With PBE0-D3(BJ)//ωB97X-D3(BJ), we obtain for the gas-phase dissociative electron attachment e⁻ + IrH(PF3)2 → Ir(PF3)2 + H⁻ (remark: not checked against measurements) a thermochemical threshold at 0 K of 2.56 eV.

With CCSD(T)//ωB97X-D3(BJ), we obtain for the WCl2(NH2)⁺ + Cl + 2e⁻ channel in electron ionization of gaseous WCl3(NH2) (remark: not checked against measurements; a ground state's spin is unsure) a thermochemical threshold at 0 K of 11.37 eV.